First-principles data

crystal	space group	system	theory	remark	interstitial carbon binding energy [eV]	ΔV_rel(C_i) [Å^3]
tetragonal CaLaPd₆	P4/mmm	carbon interstitial	BEEF-vdW	in a cell of 32 atoms	0.03	2.2